{"compound": "PdAuAg4", "space_group": "C2/m", "system": "neutral Ag vacancy (next to 7 Ag, 2 Au and 3 Pd), 36-atom cell, from the pure elements", "method": "mBEEF", "remark": "doubtful: it includes the strain energy of another functional's geometry", "ΔE_f [eV]": 0.75}
{"compound": "potassium sodium mercury bromide (KNaHg2Br6)", "space_group": "R-3", "system": "neutral Na vacancy, supercell size: 40 atoms, reference: pure elements", "method": "SevenNet-0 (machine-learned potential)", "ΔE_f [eV]": 3.28}
{"compound": "intermetallic Y3Sc2", "space_group": "R-3m", "system": "neutral Y vacancy (next to 3 Sc and 9 Y), 35-atom cell, Y-rich growth conditions", "method": "SOGGA11", "remark": "doubtful: it includes the strain energy of another functional's geometry", "ΔE_f [eV]": 1.13}
{"compound": "intermetallic Ba2Au3Zn4Al", "space_group": "P-4m2", "system": "neutral Zn vacancy (site 2 of 3), supercell size: 40 atoms, reference: pure elements", "method": "optB88-vdW", "remark": "doubtful: it includes the strain energy of another functional's geometry", "ΔE_f [eV]": 0.63}
{"compound": "Au2Ag", "space_group": "I4/mmm", "system": "neutral Ag vacancy, 27-atom cell, Ag-rich", "method": "HSE06 hybrid DFT", "remark": "doubtful: it includes the strain energy of another functional's geometry", "ΔE_f [eV]": 0.73}
{"compound": "scandium hafnium nitride (ScHfN2)", "space_group": "P63/mmc", "system": "neutral Sc antisite on the Hf site, supercell size: 32 atoms, reference: pure elements", "method": "DFT (PBEsol)", "ΔE_f [eV]": -0.23}
{"compound": "C2N3Nb2Ta3", "space_group": "P3m1", "system": "neutral N vacancy (next to 6 Ta), supercell size: 40 atoms, reference: pure elements", "method": "SevenNet-0 (machine-learned potential)", "ΔE_f [eV]": 2.53}
{"compound": "tantalum niobium tungsten phosphide (TaNb2WP4)", "space_group": "Pmm2", "system": "neutral Nb antisite on the W site, supercell size: 32 atoms, reference: pure elements", "method": "PET-MAD-S 1.6 (machine-learned potential)", "ΔE_f [eV]": -1.39}
{"compound": "barium gold tin antimonide (BaAu2SnSb)", "space_group": "I-4m2", "system": "neutral Sn vacancy, supercell size: 25 atoms, reference: pure elements", "method": "DFT (PBEsol)", "ΔE_f [eV]": 0.79}
{"compound": "intermetallic Pt5In", "space_group": "C2/m", "system": "neutral Pt vacancy (site 3 of 3), 36-atom cell, In-rich growth conditions", "method": "r2SCAN meta-GGA", "ΔE_f [eV]": 0.04}
{"compound": "chromium indium selenide (CrIn2Se4)", "space_group": "Imma", "system": "neutral In antisite on the Cr site, supercell size: 28 atoms, reference: pure elements", "method": "DFT (PBEsol)", "ΔE_f [eV]": 0.09}
{"compound": "scandium platinum arsenide (Sc2Pt8As)", "space_group": "P4/mmm", "system": "neutral Pt vacancy (site 2 of 3), supercell size: 33 atoms, reference: pure elements", "method": "SevenNet-l3i5 (machine-learned potential)", "ΔE_f [eV]": 1.46}
{"compound": "C2MoSi", "space_group": "P1", "system": "neutral Si vacancy (site 1 of 3), supercell size: 24 atoms, reference: pure elements", "method": "DFT (PBEsol)", "remark": "doubtful: it relaxed to a cell whose proportions differ from the given one's by over 8%", "ΔE_f [eV]": 5.16}
{"compound": "calcium scandium platinum silicide (Ca2ScPt4Si3)", "space_group": "C222", "system": "neutral Ca vacancy, supercell size: 30 atoms, reference: pure elements", "method": "HSE06 hybrid DFT", "remark": "doubtful: it includes the strain energy of another functional's geometry", "ΔE_f [eV]": 3.12}
{"compound": "MgS4Se2Zn5", "space_group": "P3m1", "system": "neutral Zn vacancy (site 5 of 5), supercell size: 36 atoms, reference: pure elements", "method": "r2SCAN meta-GGA", "ΔE_f [eV]": 4.62}
{"compound": "BaMo6Te6", "space_group": "P-6", "system": "neutral Te vacancy (site 1 of 2), 26-atom cell, from the pure elements", "method": "HSE06 hybrid DFT", "remark": "doubtful: it includes the strain energy of another functional's geometry", "ΔE_f [eV]": 2.54}
{"compound": "ScCuB", "space_group": "Cmcm", "system": "neutral Cu vacancy, 30-atom cell, from the pure elements", "method": "MS-B86bl", "remark": "doubtful: it includes the strain energy of another functional's geometry", "ΔE_f [eV]": 1.17}
{"compound": "scandium tin oxide (ScSnO2)", "space_group": "R-3m", "system": "neutral Sn vacancy, supercell size: 28 atoms, reference: pure elements", "method": "HSE06 hybrid DFT", "remark": "doubtful: it includes the strain energy of another functional's geometry", "ΔE_f [eV]": 0.71}
{"compound": "Ga4AsSb3", "space_group": "Cm", "system": "neutral Ga vacancy (site 4 of 6), 32-atom cell, from the pure elements", "method": "DFT (PBEsol)", "ΔE_f [eV]": 2.05}
{"compound": "AsSSn4Te2", "space_group": "P2/m", "system": "neutral S antisite on the Te site (site 1 of 2), supercell size: 32 atoms, reference: pure elements", "method": "r2SCAN meta-GGA", "ΔE_f [eV]": -0.14}
{"compound": "ordered In0.75Ga0.25Te", "space_group": "Pmmm", "system": "neutral native Te interstitial, supercell size: 32 atoms, reference: pure elements", "method": "DFT (PBEsol)", "ΔE_f [eV]": 1.95}
{"compound": "iridium germanide (IrGe2)", "space_group": "Fm-3m", "system": "neutral Ir vacancy, 24-atom cell, Ge-rich growth conditions", "method": "mBEEF", "remark": "doubtful: it includes the strain energy of another functional's geometry", "ΔE_f [eV]": 1.85}
{"compound": "intermetallic TaPd9Ga2", "space_group": "P4/mmm", "system": "neutral Pd antisite on the Ta site, supercell size: 48 atoms, reference: pure elements", "method": "r2SCAN+SOC", "remark": "doubtful: it includes the strain energy of another functional's geometry", "ΔE_f [eV]": 2.35}
{"compound": "MgBeZn2O4", "space_group": "I-42m", "system": "neutral Be-on-Mg antisite, 40-atom cell, from the pure elements", "method": "DFT (PBEsol)", "ΔE_f [eV]": 0.50}
{"compound": "intermetallic La3NiIn5", "space_group": "P31m", "system": "neutral In vacancy (9-fold site), supercell size: 27 atoms, reference: pure elements", "method": "r2SCAN meta-GGA", "ΔE_f [eV]": 1.26}
{"compound": "GaAl3As2Sb2", "space_group": "P-4m2", "system": "neutral Ga interstitial, 32-atom cell, from the pure elements", "method": "r2SCAN+SOC", "remark": "doubtful: it includes the strain energy of another functional's geometry", "ΔE_f [eV]": 2.53}
{"compound": "niobium iron silicide (Nb5Fe4Si4)", "space_group": "I4/m", "system": "neutral Fe antisite on the Nb site (12-fold site), supercell size: 26 atoms, reference: pure elements", "method": "DFT-LDA", "remark": "doubtful: it includes the strain energy of another functional's geometry", "ΔE_f [eV]": 2.67}
{"compound": "intermetallic AuAg2", "space_group": "I4/mmm", "system": "neutral Ag antisite on the Au site, 27-atom cell, Au-rich growth conditions", "method": "DFT (PBEsol)", "ΔE_f [eV]": 0.14}
{"compound": "titanium vanadium oxide (TiVO4)", "space_group": "Pmc21", "system": "neutral O vacancy (next to 2 Ti and 1 V), supercell size: 24 atoms, reference: pure elements", "method": "DFT (PBEsol)", "ΔE_f [eV]": 4.76}
{"compound": "In4SnO8", "space_group": "C2/m", "system": "neutral In vacancy (4-fold site), 26-atom cell, from the pure elements", "method": "optB86b-vdW", "remark": "doubtful: it includes the strain energy of another functional's geometry", "ΔE_f [eV]": 8.87}
{"compound": "AsSe3Y4", "space_group": "Pm-3m", "system": "neutral As vacancy, supercell size: 32 atoms, reference: pure elements", "method": "HSE06 hybrid DFT", "remark": "doubtful: it includes the strain energy of another functional's geometry", "ΔE_f [eV]": 4.09}
{"compound": "Ga2SeS", "space_group": "R3m", "system": "neutral Se-on-Ga antisite (next to 1 Ga and 3 Se), 28-atom cell, from the pure elements", "method": "DFT-LDA", "remark": "doubtful: it includes the strain energy of another functional's geometry", "ΔE_f [eV]": 3.10}